First-principles data

At the PET-MAD-S 1.6 (machine-learned potential) level, MgHfTiAg (P4mm) shows a formation energy from the elements of 0.0 eV/atom. At the DFT-PBEsol level, PbTl2Se2O8 (R-3m) shows a formation energy from the elements of -0.9 eV/atom. At the rVV10 level, Re2SSeTe2 (R3m) shows a formation energy from the elements of 0.1 eV/atom. According to DFT-HSE06, Pd9AuSn2 (P-3m1) (remark: doubtful: it includes the strain energy of another functional's geometry) has a formation energy from the elements of -0.5 eV/atom.